compound, system, method, remark, result
bare amorphous HfO2 surface, "reaction aniline → NHPh* + H* (by N-H scission), A = 1.19 nm² per cell", rev-vdW-DF2//r2SCAN+rVV10, not checked against measurements; one patch of a glass that a learned potential made, "E(adsorbed products) − E(separated reactants), with the surface annealed -1.72 eV"
the reaction Al(CH3)3* → Al(CH3)2* + CH3* on Al-terminated Al3Ta(110), -, r2SCAN+rVV10//rev-vdW-DF2, this method puts whole depositions too far uphill, ΔE_rxn (species adsorbed separately) 0.34 eV
the reaction WCl2* + H* → WCl* + HCl* on W(110), -, r2SCAN+rVV10//rev-vdW-DF2, this method puts whole depositions too far uphill, ΔE_rxn (species adsorbed separately) 2.59 eV
surface reaction Al(CH3)ClF* → Al(CH3)F* + Cl* on the Al-terminated γ-TiAl(110) surface, -, rev-vdW-DF2, this method puts whole depositions too far uphill, ΔE_rxn (species adsorbed separately) 0.22 eV
Cu2O(100) with 5.6×10¹⁴ cm⁻² bridging OH (copper native oxide model), "reaction O-H* + CoCp2 → O-Co(C5H5)* + CpH (CoCp2 = bis(cyclopentadienyl)cobalt), A = 1.43 nm² per cell", optB88-vdW//r2SCAN+rVV10, not checked against measurements; its electronic state is in doubt, reaction energy from the separated reactants to the separated products 0.60 eV; energy of desorption of the volatile product 0.77 eV
amorphous phase of Sc2O3, "reaction Sc-O + H2O → Sc-OH + H-O of one molecule with one Sc-O bond, mean of representative bonds, n = 3", PBE0-D3(BJ) on r2SCAN+rVV10 geometries, the same calculation in r2SCAN+rVV10 missed its lab check on reaction energies; a learned potential made the glass; the search is unsure in glasses with a metal; many such bonds gave no path; at some sites the attacked bond doesn't fully break, overall reaction energy from the free gas molecule and guest-free glass to the product (negative if downhill) 1.05 eV
elementary step SiHCH3* + * → CH3* + SiH* on Si-terminated TaSi2(10-12), -, RPBE//rev-vdW-DF2, not checked against measurements; the surface itself rearranges, ΔE_rxn (species adsorbed separately) 0.17 eV
the reaction C2H4* → 2 CH2* on Si/Ti-terminated C54-TiSi2(131) (axes a < b < c), -, r2SCAN+rVV10//rev-vdW-DF2, not checked against measurements, ΔE_rxn (species adsorbed separately) -0.32 eV
splitting of adsorbed CH3CH into adsorbed CH3C and one hydrogen adatom on the silicon-terminated (210) face of TiSi (axis lengths b < c < a), -, rev-vdW-DF2, not checked against measurements, ΔE_rxn (species adsorbed separately) 0.39 eV
borosilicate glass (BSG) with 4 B atoms per 15 Si atoms (Si30B8O72 cell), "reaction B-O + NH3 → B-NH2 + H-O of one molecule with one B-O bond, one typical site, d(B–O) = 1.36 Å, ∠B–O–Si = 125°, attacked B coordination 3 O, leaving O coordination 1 B + 1 Si", r2SCAN+rVV10, this method missed its lab check on reaction energies; the glass is a bond-switching model, overall reaction energy from the free gas molecule and guest-free glass to the product (negative if downhill) 0.11 eV
step in which adsorbed CH3NC(CH3)NCH2 and adsorbed O react to give adsorbed CH3NC(CH3)NCH and adsorbed OH on Ru(0001), -, rev-vdW-DF2, not checked against measurements, ΔE_rxn (species adsorbed separately) 0.56 eV
"surface reaction AlFI2_ads → AlFI_ads + I_ads on IrAl(110), Al/Ir termination", -, RPBE//rev-vdW-DF2, this method puts whole depositions too far uphill, ΔE_rxn (species adsorbed separately) -0.02 eV
reaction Ru(Me-amd)(CO)2* → Ru(Me-amd)(CO)* + CO* on Al-terminated RuAl(100), "Me-amd: N,N'-dimethylacetamidinate", r2SCAN+rVV10//rev-vdW-DF2, this method puts whole depositions too far uphill, ΔE_rxn (species adsorbed separately) 0.95 eV
CHCCHCHCC* → CCCHCHCC* + H* on Mo(111), -, optB88-vdW//rev-vdW-DF2, not checked against measurements, ΔE_rxn (species adsorbed separately) -0.22 eV
α-AlF3(01-12) with one added AlF3 unit, "ligand transfer F* + SiBr4 → Br* + SiFBr3, which hands Br to the added Al atom (originally bonded to 5 F), 1.92 nm² cell", HSE06-D3(BJ)//r2SCAN+rVV10, not checked against measurements; the product has a lower form, reaction energy from the separated reactants to the separated products 0.17 eV; E_des(product) 0.64 eV
the reaction AlH(acac)* → Al(acac)* + H* on Al/Ni-terminated NiAl(110), acac: acetylacetonate, RPBE//rev-vdW-DF2, this method puts whole depositions too far uphill, ΔE_rxn (species adsorbed separately) -0.07 eV
H/Si(110) (1 H on each first-layer Si), "reaction PH2(tBu) → PH(tBu)* + H* (opening one of the surface's Si-Si bonds; PH2(tBu) = (tert-butyl)phosphine), A = 1.25 nm² per cell", optB88-vdW//r2SCAN+rVV10, not checked against measurements, adsorbed-product state energy with respect to the isolated reactants -0.03 eV
OH-terminated amorphous SiO2 (4.1 OH nm⁻²), "reaction O-H* + Hf(NMe2)4 → O-Hf(NMe2)3* + HNMe2 (Hf(NMe2)4 = tetrakis(dimethylamido)hafnium) at a full inhibitor layer of butylphosphonic acid (bound by BuPO3H2 + OH* → PC4H10O3* + H2O; 3.4 per nm²), less one molecule per cell,, A = 1.45 nm² per cell", rev-vdW-DF2//r2SCAN+rVV10, not checked against measurements; one patch of a glass that a learned potential made; the slab has a lower form, adsorbed-product state energy with respect to the isolated reactants -0.69 eV
the reaction CO* → C* + O* on Rh(111), -, rev-vdW-DF2, not checked against measurements, ΔE_rxn (species adsorbed separately) 0.96 eV
AlN(0001) with three NH2 and one NH3 per four surface Al atoms, "reaction N-H* + Ru(EtCp)2 → N-Ru(EtCp)* + EtCpH (Ru(EtCp)2 = bis(ethylcyclopentadienyl)ruthenium), A = 1.00 nm² per cell", HSE06-D3(BJ)//r2SCAN+rVV10, not checked against measurements; the polar slab has an unscreened field, reaction energy from the separated reactants to the separated products 0.92 eV
Al(CH3)2Cl* → Al(CH3)2* + Cl* on Ni(111), -, RPBE//rev-vdW-DF2, this method puts whole depositions too far uphill; a bond is so stretched that an adsorbate may be little more than its pieces; a pose with a barely broken bond is lower, ΔE_rxn (species adsorbed separately) -0.24 eV
the reaction SiH3CH3* → CH3* + SiH3* on Cu(111), -, optB88-vdW//rev-vdW-DF2, not checked against measurements, ΔE_rxn (species adsorbed separately) 0.46 eV
"amorphous Si36N22C28H54 (SiCN:H, [H] = 39 at.%)", "reaction Si-N + CH3OH → Si-OCH3 + H-N of one molecule with one Si-N bond, one typical reaction site, bond length 1.76 Å, first shell of the attacked Si: 4 N, of the leaving N: 1 H and 2 Si at 112° and 113° to the bond", PBE0-D3(BJ) on r2SCAN+rVV10 geometries, the same calculation in r2SCAN+rVV10 missed its lab check on reaction energies; the glass is a bond-switching model; other bonds change too, overall reaction energy from the free gas molecule and guest-free glass to the product (negative if downhill) 1.01 eV
CH3C_ads → CH2C_ads + H_ads on silicon-terminated CoSi2(111), -, optB88-vdW//rev-vdW-DF2, not checked against measurements, ΔE_rxn (species adsorbed separately) 0.06 eV
bare Co(0001), "reaction AcOH → OAc* + H* (by O-H scission; AcOH = acetic acid), 0.84 nm² cell", rev-vdW-DF2//r2SCAN+rVV10, not checked against measurements, "E(adsorbed products) − E(separated reactants), with the surface annealed -1.40 eV"
reaction Al(iPr-amd)(CH3)2* → Al(CH3)2* + iPr-amd* on Al-terminated θ-CuAl2(001), "iPr-amd: N,N'-diisopropylacetamidinate", optB88-vdW//rev-vdW-DF2, this method puts whole depositions too far uphill, ΔE_rxn (species adsorbed separately) -0.01 eV
CH2CF2* → CHCF2* + H* on Ir(111), -, RPBE//rev-vdW-DF2, not checked against measurements, ΔE_rxn (species adsorbed separately) -0.05 eV
H-terminated Si(110) except at the reaction site, "reaction GeH2(g) → GeH2* (addition to dangling bonds; the Ge atom bridges the two sites) at two bonded surface atoms (bare Ge and bare Ge), A = 1.25 nm² per surface cell", RPBE//r2SCAN+rVV10, not checked against measurements, ΔE_rxn from the separated reactants to the product -1.43 eV
HN(CH3)2_ads → N(CH3)2_ads + H_ads on silicon-terminated NiSi2(111), -, r2SCAN+rVV10//rev-vdW-DF2, not checked against measurements, ΔE_rxn (species adsorbed separately) -0.18 eV
PSG with a cation fraction P/(P + Si) of 1/9 (model Si32P4O74), "reaction Si-O + HCl → Si-Cl + H-O of one molecule with one Si-O bond, one site chosen for a low-lying TS, d(Si–O) = 1.63 Å, ∠Si–O–Si = 127°, 4 O on the attacked Si, 2 Si on the leaving O", PBE0-D3(BJ) on r2SCAN+rVV10 geometries, the same calculation in r2SCAN+rVV10 missed its lab check on reaction energies; the glass is a bond-switching model, overall reaction energy from the free gas molecule and guest-free glass to the product (negative if downhill) 0.19 eV
"hydroxylated rutile SnO2(110), with 4.7 terminal OH and 4.7 bridging OH per nm²", "reaction O-H* + InCl3 → O-InCl2* + HCl (first ligand exchange), 1.29 nm² cell", rev-vdW-DF2//r2SCAN+rVV10, not checked against measurements; other bonds change too; sensitive to the slab's thickness, "reaction energy from separated reactants to separated products -0.26 eV; E_rxn with the gaseous product still adsorbed, relative to the separated reactants -0.48 eV; energy required to desorb the gaseous product 0.23 eV"
amorphous Al2O3 with 7.2 OH per nm², "reaction O-[C3H9Si]* + MoOF4 → O-MoOF3* + [C3H9Si]F at a full inhibitor layer of (dimethylamino)trimethylsilane (bound by SiMe3(NMe2) + H* → SiC3H9* + C2H7N; 2.7 per nm²), 1.11 nm² cell", rev-vdW-DF2//r2SCAN+rVV10, not checked against measurements; one patch of a glass that a learned potential made; the slab has a lower form, adsorbed-product state energy with respect to the isolated reactants -1.11 eV; reaction energy from the separated reactants to the separated products -0.85 eV